- Tl$_{2}$Ga$_{3}$P$_{3}$S$_{3}$ in Pm, monoclinic, lattice fixed to that of Tl$_{2}$In$_{3}$P$_{3}$S$_{3}$: HSE06 calculated band gap 0.98 eV